Computed values

the aqueous cleavage of the Ge-Ge bond of GeH2(GeH3)-GeH3 (a cluster model of germanium) by two HF, 3 further explicit waters, etchant at 1 mol/L, its parts already together, direct path with no adduct
functional: PBE0-D3(BJ)/SMD//B3LYP-D4
remark: this method missed its lab check; ωB97M-V's barriers for Ge and SiGe are far above those from measured etch rates
free energy of activation ΔG_act (25 °C, max. rise from reactants or any prior minimum): 166.8 kJ mol⁻¹
base-10 logarithm of the per-bond Eyring rate in s⁻¹ at 25 °C and a pre-associated etchant concentration of 1 mol L⁻¹: -16.4

the aqueous cleavage of the B-N bond of B(OH)2-NHSiH3 (a cluster model of SiBN) by F⁻, 3 further explicit waters, etchant at 1 mol/L, associative path
functional: ωB97M-V/C-PCM//B3LYP-D4
remark: this method missed its lab check
free energy of activation ΔG_act (25 °C, max. rise from reactants or any prior minimum): 75.4 kJ mol⁻¹
log10 of the Eyring rate constant per bond (s⁻¹) at 25 °C and 1 M etchant: -0.4

aqueous cleavage of the Si-O bond of Si(OPO(OH)2)(OSiH3)2-OSiH3 (a cluster model of SiO2) by HF with H3O⁺, 3 extra explicit H2O, [preassociated etchant] = 1 M, associative mechanism
functional: PBE0-D3(BJ)/SMD//B3LYP-D4
remark: this method missed its lab check
free energy of activation ΔG_act (25 °C, max. rise from reactants or any prior minimum): 47.3 kJ mol⁻¹
base-10 logarithm of the per-bond Eyring rate in s⁻¹ at 25 °C and a pre-associated etchant concentration of 1 mol L⁻¹: 4.5

NH2O⁻-induced splitting of the Si–N bond of the water-solvated silicon nitride cluster Si(NH2)2F-NHSiH3, 3 added explicit waters, c(etchant) = 1 mol/L, associative path instead of the lowest path located
functional: ωB97M-V/C-PCM//B3LYP-D4
remark: this method missed its lab check; ωB97M-V's Si-N barriers are far below those from measured etch rates
free energy of activation ΔG_act (25 °C, max. rise from reactants or any prior minimum): 69.2 kJ mol⁻¹

the aqueous cleavage of the Si-Si bond of Si(SiH3)F2-SiH3 (a cluster model of silicon) by OH⁻, 3 further explicit waters, etchant at 1 mol/L, associative path
functional: r2SCAN-D4/SMD//B3LYP-D4
remark: this method missed its lab check
free energy of activation ΔG_act (25 °C, max. rise from reactants or any prior minimum): 40.4 kJ mol⁻¹
log10 of the Eyring rate constant per bond (s⁻¹) at 25 °C and 1 M etchant: 5.7

aqueous-phase reaction of the OH⁻ anion with the cyclic silicon nitride cluster Si(OH)2NH(SiH2NH)2 that breaks the Si–N bond of Si(OH)2-NH, 3 added explicit waters, c(etchant) = 1 mol/L, associative path instead of the lowest path located
functional: ωB97M-V/C-PCM//B3LYP-D4
remark: this method missed its lab check; ωB97M-V's Si-N barriers are far below those from measured etch rates
free energy of activation ΔG_act (25 °C, max. rise from reactants or any prior minimum): 52.8 kJ mol⁻¹

the aqueous cleavage of the Si-O bond of Si(OH)3-OH by HCl, 3 further explicit waters, etchant at 1 mol/L, its parts already together, an alternative to the lowest path found, direct path with no adduct
functional: r2SCAN-D4/SMD//B3LYP-D4
remark: this method missed its lab check
free energy of activation ΔG_act (25 °C, max. rise from reactants or any prior minimum): 80.6 kJ mol⁻¹

the aqueous cleavage of the Si-Cl bond of Si(SiH3)3-Cl (a cluster model of silicon after a halogen's etch) by water, 3 further explicit waters, in pure water, associative path
functional: r2SCAN-D4/SMD//B3LYP-D4
remark: this method missed its lab check
free energy of activation ΔG_act (25 °C, max. rise from reactants or any prior minimum): 27.2 kJ mol⁻¹
log10 of the Eyring rate constant per bond (s⁻¹) in pure water at 25 °C: 8.0

the aqueous cleavage of the Si-C bond of Si(OH)3-C2H5 (a cluster model of a low-k film, as made or after a plasma) by HF, 3 further explicit waters, etchant at 1 mol/L, an alternative to the lowest path found, dissociative path
functional: ωB97M-V/C-PCM//B3LYP-D4
remark: this method missed its lab check; a structure keeps a stray imaginary mode
free energy of activation ΔG_act (25 °C, max. rise from reactants or any prior minimum): 176.1 kJ mol⁻¹

aqueous-phase Si–N bond cleavage by H2O, assisted by H3PO4, at the Si(OH)2-NH linkage of the ring Si(OH)2NH(SiH2NH)2 (cluster model of silicon nitride), etchant conc. 1 M, 3 added explicit waters, 2nd alternate to the lowest path located, associative type
functional: PBE0-D3(BJ)/SMD//B3LYP-D4
remark: this method missed its lab check; ωB97M-V's Si-N barriers are far below those from measured etch rates
free energy of activation ΔG_act (25 °C, max. rise from reactants or any prior minimum): 45.7 kJ mol⁻¹

the aqueous cleavage of the Ga-N bond of GaCl2(H2O)-NH2 (a cluster model of GaN) by acid hydrolysis with H3O⁺, 3 further explicit waters, etchant at 1 mol/L, hydrolysis
functional: PBE0-D3(BJ)/SMD//B3LYP-D4
remark: this method missed its lab check; the metal has fewer neighbors than in many solids, so may react far more easily than its film; the metal may hold too few waters; ωB97M-V's barriers on metals are below measured ones
free energy of activation ΔG_act (25 °C, max. rise from reactants or any prior minimum): 59.7 kJ mol⁻¹
log10 of the Eyring rate constant per bond (s⁻¹) at 25 °C and 1 M etchant: 2.3

Si-Si oxidation in SiH(GeH3)2-SiH3 (SiGe model cluster) by H2O2(aq), 3 additional explicit water molecules, 1 M etchant, stepwise oxidation, alternative to the lowest pathway found
functional: ωB97M-V/C-PCM//B3LYP-D4
remark: this method missed its lab check
free energy of activation ΔG_act (25 °C, max. rise from reactants or any prior minimum): 147.5 kJ mol⁻¹

HF2⁻-induced splitting of the Si–N bond of the water-solvated silicon nitride cluster Si(NH2)2F-NHSiH3, 2 additional explicit water molecules, 1 M etchant, associative mechanism
functional: LC-ωPBE-D3(BJ)/SMD//B3LYP-D4
remark: this method missed its lab check; probably overstates the barrier, as another protonated group would leave first; ωB97M-V's Si-N barriers are far below those from measured etch rates
free energy of activation ΔG_act (25 °C, max. rise from reactants or any prior minimum): 61.8 kJ mol⁻¹
log10 of the Eyring rate constant per bond (s⁻¹) at 25 °C and 1 M etchant: 2.0

Si-Si scission by HF2⁻(aq) (Si model cluster: SiH2(OH)-SiF3), 3 additional explicit water molecules, 1 M etchant, associative mechanism
functional: LC-ωPBE-D3(BJ)/SMD//B3LYP-D4
remark: this method missed its lab check
free energy of activation ΔG_act (25 °C, max. rise from reactants or any prior minimum): 44.9 kJ mol⁻¹
log10 of the Eyring rate constant per bond (s⁻¹) at 25 °C and 1 M etchant: 4.9

aqueous cleavage of the Si-Si bond of SiH(OH)-SiH2 in the ring SiH(OH)(SiH2)3 (a cluster model of amorphous silicon) by water, direct pathway with no adduct intermediate, in pure water, 3 extra water molecules treated explicitly
functional: PBE0-D3(BJ)/SMD//B3LYP-D4
remark: this method missed its lab check
free energy of activation ΔG_act (25 °C, max. rise from reactants or any prior minimum): 64.8 kJ mol⁻¹
log10 of the Eyring rate constant per bond (s⁻¹) in pure water at 25 °C: 1.4

aqueous cleavage of the In-O bond of In(OH)2(H2O)-OGa(OH)2(H2O) (a cluster model of an oxide of In, Ga, Zn or Sn, such as IGZO or ITO) by HF2⁻, pathway with the entering group first bound to the metal, at 1 M etchant with 3 more explicit waters
functional: LC-ωPBE-D3(BJ)/SMD//B3LYP-D4
remark: this method missed its lab check; the metal has fewer neighbors than in many solids, so may react far more easily than its film; the metal may hold too few waters; ωB97M-V's barriers on metals are below measured ones; forms with a further bridge, which can be much lower, were left out
free energy of activation ΔG_act (25 °C, max. rise from reactants or any prior minimum): 41.9 kJ mol⁻¹
log10 of the Eyring rate constant per bond (s⁻¹) at 25 °C and 1 M etchant: 5.5

the aqueous oxidation of the Ge-Si bond of GeH2(SiH3)-SiH3 (a cluster model of SiGe) by HO2⁻, 1 further explicit water, etchant at 1 mol/L, multistep oxidation
functional: PBE0-D3(BJ)/SMD//B3LYP-D4
remark: this method missed its lab check; with so few waters the separated reactants lie too high, so the etchant seems too reactive; ωB97M-V's barriers for Ge and SiGe are far above those from measured etch rates
free energy of activation ΔG_act (25 °C, max. rise from reactants or any prior minimum): 31.0 kJ mol⁻¹
log10 of the Eyring rate constant per bond (s⁻¹) at 25 °C and 1 M etchant: 7.4

aqueous-phase silicon–oxygen bond cleavage by F⁻ in hydrogen silsesquioxane modeled as the SiH3–OSiH3 cluster, 3 additional explicit water molecules, 1 M etchant, associative mechanism
functional: PBE0-D3(BJ)/SMD//B3LYP-D4
remark: this method missed its lab check; rough, as its top isn't a saddle
free energy of activation ΔG_act (25 °C, max. rise from reactants or any prior minimum): 66.7 kJ mol⁻¹
log10 of the Eyring rate constant per bond (s⁻¹) at 25 °C and 1 M etchant: 1.1

Si-Ge bond-breaking step in wet etching of SiGe (modeled by the SiH(SiH3)2-GeH3 cluster) by liquid water, alternative associative route rather than the lowest found, in neat water with 3 additional explicit waters
functional: PBE0-D3(BJ)/SMD//B3LYP-D4
remark: this method missed its lab check; ωB97M-V's barriers for Ge and SiGe are far above those from measured etch rates
free energy of activation ΔG_act (25 °C, max. rise from reactants or any prior minimum): 127.9 kJ mol⁻¹

Si-Si scission by HF2⁻(aq) (Si model cluster: Si(SiH3)2(OH)-SiH3), 4 additional explicit water molecules, 1 M etchant, associative mechanism
functional: LC-ωPBE-D3(BJ)/SMD//B3LYP-D4
remark: this method missed its lab check
free energy of activation ΔG_act (25 °C, max. rise from reactants or any prior minimum): 91.4 kJ mol⁻¹
log10 of the Eyring rate constant per bond (s⁻¹) at 25 °C and 1 M etchant: -3.2

F⁻-induced Si–O scission of Si(OSiH3)2(NH2)-OSiH3 (SiON cluster model) in water, 3 additional explicit water molecules, 1 M etchant, associative mechanism
functional: ωB97M-V/C-PCM//B3LYP-D4
remark: this method missed its lab check
free energy of activation ΔG_act (25 °C, max. rise from reactants or any prior minimum): 73.9 kJ mol⁻¹
log10 of the Eyring rate constant per bond (s⁻¹) at 25 °C and 1 M etchant: -0.2

reaction of H3O⁺(aq) with the low-k SiOCH model cluster Si(CH3)3-CH3 that hydrolyzes the Si–C bond, 3 added explicit waters, c(etchant) = 1 mol/L, direct no-adduct path instead of the lowest path located
functional: r2SCAN-D4/SMD//B3LYP-D4
remark: this method missed its lab check; probably too high, as the hydronium must stay beside the bond
free energy of activation ΔG_act (25 °C, max. rise from reactants or any prior minimum): 151.9 kJ mol⁻¹

splitting of GeH2(SiH3)-SiH3 (model cluster for SiGe) at its Ge–Si bond by the HF2⁻ anion together with the NH4⁺ cation in aqueous medium, microsolvated by 3 additional H2O, c(preassociated etchant) = 1 mol/L, direct path without an adduct
functional: PBE0-D3(BJ)/SMD//B3LYP-D4
remark: this method missed its lab check; ωB97M-V's barriers for Ge and SiGe are far above those from measured etch rates
free energy of activation ΔG_act (25 °C, max. rise from reactants or any prior minimum): 165.9 kJ mol⁻¹
base-10 logarithm of the per-bond Eyring rate in s⁻¹ at 25 °C and a pre-associated etchant concentration of 1 mol L⁻¹: -16.3

oxidative attack of aqueous H2O2, together with NH3, on the Ge–Si bond of the SiGe model cluster Ge(SiH3)(OH)2-SiH3, 1 mol dm⁻³ preassociated etchant, 3 further water molecules treated explicitly, oxidation in more than one elementary step
functional: LC-ωPBE-D3(BJ)/SMD//B3LYP-D4
remark: this method missed its lab check; ωB97M-V's barriers for Ge and SiGe are far above those from measured etch rates
free energy of activation ΔG_act (25 °C, max. rise from reactants or any prior minimum): 106.9 kJ mol⁻¹
base-10 logarithm of the per-bond Eyring rate in s⁻¹ at 25 °C and a pre-associated etchant concentration of 1 mol L⁻¹: -5.9

aqueous oxidation of the Si-Si bond of Si(BH3⁻)(SiH3)(OH)-SiH3 (a cluster model of silicon with boron) by peracetic acid, single-step oxidation in 1 M etchant, 3 extra water molecules treated explicitly
functional: LC-ωPBE-D3(BJ)/SMD//B3LYP-D4
remark: this method missed its lab check
free energy of activation ΔG_act (25 °C, max. rise from reactants or any prior minimum): 131.3 kJ mol⁻¹
log10 of the Eyring rate constant per bond (s⁻¹) at 25 °C and 1 M etchant: -10.2

the aqueous cleavage of the B-N bond of B(OH)2-NHBH2 (a cluster model of boron nitride) by H3PO4, 3 further explicit waters, etchant at 1 mol/L, associative path
functional: ωB97M-V/SMD//B3LYP-D4
remark: this method missed its lab check
free energy of activation ΔG_act (25 °C, max. rise from reactants or any prior minimum): 91.1 kJ mol⁻¹
log10 of the Eyring rate constant per bond (s⁻¹) at 25 °C and 1 M etchant: -3.2
log_10 of the per-bond second-order Eyring rate constant (M⁻¹ s⁻¹) at 25 °C in the dilute limit: -3.2

the aqueous cleavage of the Si-N bond of Si(OH)3-NHSiH3 (a cluster model of silicon nitride) by F⁻, no further explicit waters, etchant at 1 mol/L, an alternative to the lowest path found, associative path
functional: PBE0-D3(BJ)/SMD//B3LYP-D4
remark: this method missed its lab check; with so few waters the separated reactants lie too high, so the etchant seems too reactive; ωB97M-V's Si-N barriers are far below those from measured etch rates
free energy of activation ΔG_act (25 °C, max. rise from reactants or any prior minimum): 100.8 kJ mol⁻¹

HF-mediated Si–N bond scission in aqueous solution at a Si(NH2)-NH vertex of the Si4(NH)6 cage (silicon nitride cluster model, H on the other vertices), microsolvated by 3 additional H2O, c(etchant) = 1 mol/L, direct path without an adduct
functional: ωB97M-V/SMD//B3LYP-D4
remark: this method missed its lab check; ωB97M-V's Si-N barriers are far below those from measured etch rates
free energy of activation ΔG_act (25 °C, max. rise from reactants or any prior minimum): 9.5 kJ mol⁻¹
log10 of the Eyring rate constant per bond (s⁻¹) at 25 °C and 1 M etchant: 11.1

Si–O bond cleavage by aqueous NH2O⁻ in the low-k organosilicate cluster model Si(CH3)(OH)2-OSiH3, 3 additional explicit water molecules, 1 M etchant, associative mechanism
functional: LC-ωPBE-D3(BJ)/SMD//B3LYP-D4
remark: this method missed its lab check
free energy of activation ΔG_act (25 °C, max. rise from reactants or any prior minimum): 63.4 kJ mol⁻¹
log10 of the Eyring rate constant per bond (s⁻¹) at 25 °C and 1 M etchant: 1.7

aqueous oxidation of the Si-Si bond of SiH-Si at a corner of a ten-atom cage cut from silicon and capped with H, as on a (111) face (a cluster model of silicon) by H2O2, single-step oxidation in 1 M etchant, 3 extra water molecules treated explicitly
functional: LC-ωPBE-D3(BJ)/SMD//B3LYP-D4
remark: this method missed its lab check
free energy of activation ΔG_act (25 °C, max. rise from reactants or any prior minimum): 139.3 kJ mol⁻¹
log10 of the Eyring rate constant per bond (s⁻¹) at 25 °C and 1 M etchant: -11.6

wet-chemical oxidation of the Ge-Si bond in SiGe (GeH2(SiH3)-SiH3 cluster) by F⁻-containing aqueous H2O2, 3 further explicit waters, etchant at 1 mol/L, its parts already together, an alternative to the lowest path found, multistep oxidation
functional: ωB97M-V/C-PCM//B3LYP-D4
remark: this method missed its lab check; ωB97M-V's barriers for Ge and SiGe are far above those from measured etch rates
free energy of activation ΔG_act (25 °C, max. rise from reactants or any prior minimum): 93.8 kJ mol⁻¹

Si–Ge bond oxidation by H2O2 in aqueous solution for the Si(OSiH3)3-GeH3 cluster model of SiGe beneath its native oxide, 3 further explicit waters, etchant at 1 mol/L, a second alternative to the lowest path found, one-step oxidation
functional: ωB97M-V/SMD//B3LYP-D4
remark: this method missed its lab check; ωB97M-V's barriers for Ge and SiGe are far above those from measured etch rates
free energy of activation ΔG_act (25 °C, max. rise from reactants or any prior minimum): 117.3 kJ mol⁻¹